DFT results

orthorhombic RaSi [Cmcm]; r2SCAN; B_0 31 GPa
orthorhombic Ba2Sb2O7 [Imma], (110) surface; r²SCAN+rVV10; E_surf 1.05 J m-2
hexagonal ordered Sr0.5Ca0.5Pt4B [P6/mmm]; r2SCAN; net magnetic moment μ 0.00 μB/atom
orthorhombic CdGaSbS [Pmm2]; r2SCAN; E_form -0.36 eV atom⁻¹
scheelite LiYF4, gap: G0W0; the Bethe-Salpeter equation (on r²SCAN's bands); lowest singlet exciton binding energy from the Bethe–Salpeter equation 2.651 eV; energy separation from S_1 to the first bright excitonic state 34 meV; energy spacing from the lowest singlet exciton (S_1) to the first nondark one 34 meV; total oscillator strength density of the lowest-lying bright exciton 0.43 per nm³; oscillator strength f of the lowest-energy bright exciton, maximized over light polarization 0.6 per nm³; exciton singlet–triplet splitting 155.7 meV
SnAs2S6 [R3]; r²SCAN+rVV10; E_form -0.14 eV atom⁻¹
orthorhombic SbSeBr [Pnma], (301) surface; r²SCAN+rVV10; E_surf 0.22 J m-2
CuC4H4O4·H2O [P-1]; HSE06; calculated minimum vertical gap between the valence and conduction bands 4.20 eV
monoclinic CsHSeO4 [P2_1/c]; HSE06; calculated minimum vertical gap between the valence and conduction bands 5.97 eV
Nd5Hf3N8 [R-3m]; r2SCAN (remark: 4f moments left out); net magnetic moment μ 0.00 μB/atom
orthorhombic La2Hf2O7 [Cmc2_1], start: HSE06; G0W0 from HSE06 with spin-orbit coupling; calculated band-gap energy 6.69 eV; vs observed: La2Hf2O7 (amorphous): optical gap 5.45 eV (film, indirect, annealed at 900 C, transmittance Tauc plot)
hexagonal KSi2O3N [P6_322]; diffusion Monte Carlo on cohesion (with LDA's fixed nodes, against r²SCAN); diffusion Monte Carlo correction to the cohesive energy -0.01 eV atom⁻¹